Calculated properties

- Li4WO5 (I4/m): r²SCAN shear modulus μ 76 GPa, Young's modulus 178 GPa
- Ge2O6V (Pmn2_1): r2SCAN+U computed E_g (direct) 1.28 eV
- Cl7Mn2Mo (C2): r2SCAN+rVV10 formation enthalpy -1.47 eV/atom
- AsSmTe (Pnma): r2SCAN+rVV10 (remark: 4f moments left out) net magnetization 0.00 μ_B/atom
- CaF5Ni (C2/m): r2SCAN+U formation enthalpy -2.82 eV/atom
- NbO4RbTl2 (Imm2): r2SCAN+rVV10 B_0 25 GPa
- BeGdSi (I4_1md): r²SCAN formation enthalpy -0.64 eV/atom
- CsRb3Se2 (P-4m2): r²SCAN net magnetization 0.00 μ_B/atom
- B2Fe2Mn3 (Amm2): GGA-PBE computed band gap E_g 0.00 eV
- Ag3F13Rb3 (C2/m): r²SCAN net magnetization 0.00 μ_B/atom
- B4FeMnTa4 (P4/mnc): r²SCAN atomic volume 11.2 Å³ per atom
- 2H-WTe2 (P63/mmc): r2SCAN+rVV10 net magnetization 0.00 μ_B/atom